ClF3 precursor or reactant on a fluorinated α-Al2O3(0001) surface with 15.3 bridging fluorine atoms per nm², non-dissociative adsorption, θ = 0.73 nm⁻² by ωB97M-V//r²SCAN+rVV10 (remark: not checked against measurements) → adsorption energy, defined as E(adsorbate/surface) − E(surface) − E(free adsorbate) -0.27 eV
HfI4 on clean NiSi(010) (Pnma setting, b the shortest axis), non-dissociative adsorption, θ = 0.89 nm⁻² by rev-vdW-DF2 (remark: not checked against measurements; may include a relaxation of the slab itself; partly dissociated, with a bond stretched by over 18%; the thin slab distorts; the surface is metastable, as it has a lower form; at best metastable, as a reacted form is lower in r2SCAN+rVV10) → adsorption energy, defined as E(adsorbate/surface) − E(surface) − E(free adsorbate) -2.60 eV
SiMe2(NMe2)2 adsorbed on Ru(0001), with a full layer of H in fcc hollows, non-dissociative adsorption, θ = 0.99 nm⁻² by r²SCAN+rVV10 (remark: not checked against measurements; at best metastable, as a reacted form is lower in r2SCAN+rVV10) → adsorption energy, defined as E(adsorbate/surface) − E(surface) − E(free adsorbate) -0.74 eV
MoI3 adsorbed on the Mo(321) surface by RPBE//rev-vdW-DF2 (remark: the same calculation in rev-vdW-DF2 missed its lab check; a bond is so stretched that an adsorbate may be little more than its pieces; some starts fell apart, so it may be short-lived) → energy of adsorption (negative = exothermic) -6.29 eV, formation energy relative to Mo(s), HI(g) and H2(g) -5.94 eV
SiH4 adsorbed on the clean β-Si3N4(0001) surface, non-dissociative adsorption, θ = 0.67 nm⁻² by RPBE-D3//r²SCAN+rVV10 (remark: not checked against measurements; the surface is metastable, as it has a lower form; at best metastable, as a reacted form is lower in r2SCAN+rVV10) → adsorption energy, defined as E(adsorbate/surface) − E(surface) − E(free adsorbate) -0.84 eV
BF3 adsorbed on the clean β-Ga2O3(010) surface, non-dissociative adsorption, θ = 0.73 nm⁻² by r²SCAN+rVV10 (remark: not checked against measurements; the surface is metastable, as it has a lower form) → adsorption energy, defined as E(adsorbate/surface) − E(surface) − E(free adsorbate) -2.54 eV
O3 adsorbed on the Ir(111) surface by rev-vdW-DF2 (remark: this method missed its lab check; some starts fell apart, so it may be short-lived) → energy of adsorption (negative = exothermic) -2.67 eV, reaction energy of formation from gaseous H2O and gaseous H2 5.91 eV
surface-bound cyclohexa-1,3-diene on the (0001) facet of Co, chd: 1,3-cyclohexadiene by r²SCAN+rVV10//rev-vdW-DF2 (remark: the same calculation in rev-vdW-DF2 missed its lab check) → energy of adsorption (negative = exothermic) -1.90 eV, reaction energy of formation from gaseous CH4 and gaseous H2 5.50 eV
HCl adsorbed on the bare a-HfO2 surface (a = amorphous), non-dissociative adsorption, θ = 0.84 nm⁻² by r²SCAN+rVV10 (remark: not checked against measurements; one small patch, and a learned potential made the glass; at best metastable, as a reacted form is lower in r2SCAN+rVV10) → adsorption energy, defined as E(adsorbate/surface) − E(surface) − E(free adsorbate) -0.59 eV
BuSH adsorbed on bare α-MoO3(010), non-dissociative adsorption, θ = 0.77 nm⁻² by HSE06-D3//r²SCAN+rVV10 (remark: not checked against measurements; the gap nearly closes, so it's sensitive to the cell and method) → adsorption energy, defined as E(adsorbate/surface) − E(surface) − E(free adsorbate) -0.46 eV
acetic acid adsorbed on amorphous SiO2 with 4.1 OH per nm², non-dissociative adsorption, θ = 0.69 nm⁻² by RPBE-D3//r²SCAN+rVV10 (remark: the same calculation in r2SCAN+rVV10 missed its lab check; one small patch, and a learned potential made the glass; the surface is metastable, as it has a lower form) → adsorption energy, defined as E(adsorbate/surface) − E(surface) − E(free adsorbate) -0.98 eV
N2 adsorption on OH- and H-covered Si(100)-2×1, one OH and one H per dimer, all OH on the same side of the row, non-dissociative adsorption, θ = 0.85 nm⁻² by RPBE-D3//r²SCAN+rVV10 (remark: not checked against measurements) → adsorption energy, defined as E(adsorbate/surface) − E(surface) − E(free adsorbate) -0.13 eV
Al(CH3CH(CH2)CH3)2(iPr-amd) adsorbed on Al/Ni-terminated NiAl(110), iPr-amd: N,N'-diisopropylacetamidinate by optB88-vdW//rev-vdW-DF2 (remark: the same calculation in rev-vdW-DF2 missed its lab check) → energy of adsorption (negative = exothermic) -1.34 eV, formation energy w.r.t. Al(s) + CH4(g) + NH3(g) + H2(g) 8.78 eV
AlH2(Me-amd) on Al3Sc(111) terminated by both Al and Sc, Me-amd: N,N'-dimethylacetamidinate by optB88-vdW//rev-vdW-DF2 (remark: the same calculation in rev-vdW-DF2 missed its lab check; some starts fell apart, so it may be short-lived) → energy of adsorption (negative = exothermic) -1.49 eV, formation energy w.r.t. Al(s) + CH4(g) + NH3(g) + H2(g) 2.34 eV
MoO2Cl2 adsorbed on bare amorphous InGaZnO4, coverage 0.86 per nm², intact by HSE06-D3//r²SCAN+rVV10 (remark: not checked against measurements; partly dissociated, with a bond stretched by over 18%; one small patch, and a learned potential made the glass; at best metastable, as a reacted form is lower in r2SCAN+rVV10) → adsorption energy, defined as E(adsorbate/surface) − E(surface) − E(free adsorbate) -2.96 eV
SiH3(NMe2) adsorbed on Si0.5Ge0.5(100)-(2×1), with one H on each dimer atom, non-dissociative adsorption, θ = 0.82 nm⁻² by rev-vdW-DF2//r²SCAN+rVV10 (remark: not checked against measurements; one random arrangement of the alloy) → adsorption energy, defined as E(adsorbate/surface) − E(surface) − E(free adsorbate) -0.36 eV